PBE predicts that PtTaSi2(100) surface [Pmn21] (film thickness 3.5 Å) has a density of states within about 0.2 eV of the Fermi level of 0.838 states/eV per atom. PBE gives Ga4Al2AsN3P2 [C2] (remark: doubtful: the gap is so narrow that the bands may be inverted) a hole mass (harmonic mean over directions) of 0.205 m_e. HSE06 gives a Te_{Zn}^× center in Cd3Zn2S4Te [I-4m2] (supercell of 30 atoms) a theoretical widest gap near the Fermi level of 1.681 eV and a theoretical gap between filled and empty levels of 1.681 eV. PBEsol gives the (110) surface of chalcopyrite ZnGeAs2 [I-42d] (4.1 Å film) a theoretical smallest direct gap of 1.109 eV. In the lab, bulk ZnGeAs2 (I-42d) shows a band gap of 1.15 eV.